Task: estimate the r²SCAN+rVV10 result for monoclinic Na₂MgHf₂Te₆ (C2/m).
Answer: Hf–Te nearest-neighbor distance 2.89 angstrom, Mg–Te nearest-neighbor distance 2.96 angstrom and Na–Te nearest-neighbor distance 3.15 angstrom

Q: What does r²SCAN+rVV10 give for monoclinic Ba₆Sb₂PI₃ (C2/m)?
A: The Ba–P nearest-neighbor distance is 3.22 angstrom, the Ba–Sb nearest-neighbor distance is 3.40 angstrom and the Ba–I nearest-neighbor distance is 3.66 angstrom.

Task: estimate the r²SCAN+rVV10 result for monoclinic Tl₃U₂TiSe₆ (C2/m).
Answer: Ti–Se nearest-neighbor distance 2.71 angstrom, U–Se nearest-neighbor distance 2.89 angstrom and Tl–Se nearest-neighbor distance 3.25 angstrom

Q: What does r²SCAN give for cubic PdCuZnIn (F-43m)?
A: The Cu–Zn nearest-neighbor distance is 2.70 angstrom, the Pd–In nearest-neighbor distance is 2.70 angstrom and the Pd–Zn nearest-neighbor distance is 2.70 angstrom.

Task: estimate the r²SCAN result for orthorhombic HfTi₂B₄ (Immm).
Answer: nearest-neighbour spacing d(B–B) 1.81 angstrom, Ti–B nearest-neighbor distance 2.36 angstrom and Hf–B nearest-neighbor distance 2.47 angstrom

Task: estimate the r²SCAN result for Pd2Ge3 (Pnma).
Answer: Pd–Ge nearest-neighbor distance 2.51 angstrom and nearest-neighbour spacing d(Ge–Ge) 2.52 angstrom

Q: What does r²SCAN give for trigonal KSbTeO₆ (P312)?
A: The Te–O nearest-neighbor distance is 1.94 angstrom, the Sb–O nearest-neighbor distance is 2.00 angstrom and the K–O nearest-neighbor distance is 2.76 angstrom.

Q: What does r²SCAN give for orthorhombic Y₂Ni₄Sn₃ (Cmce)?
A: The Ni–Sn nearest-neighbor distance is 2.56 angstrom and the Y–Ni nearest-neighbor distance is 2.79 angstrom.